With rev-vdW-DF2, we obtain for tetragonal YScInN$_3$ in I4mm ((100) plane strained biaxially by +2%, remaining dimensions unchanged) (remark: doubtful) an effective mass of electrons of 0.31 m_e.
Calculations on trigonal barium zirconium trisulfide (BaZrS$_3$) in P3m1 with PW91 yield an effective mass of electrons of 0.80 m_e.
With DFT (r2SCAN), we obtain for monoclinic ordered AgTa$_{0.5}$Nb$_{0.5}$O$_3$ in C2 an effective mass of electrons of 0.82 m_e.
With DFT (r2SCAN), we obtain for rhombohedral HfSiC$_2$ in R3m (+0.5% uniaxial strain parallel to [1$\bar{1}$00]) (remark: doubtful) an effective mass of electrons of 0.65 m_e.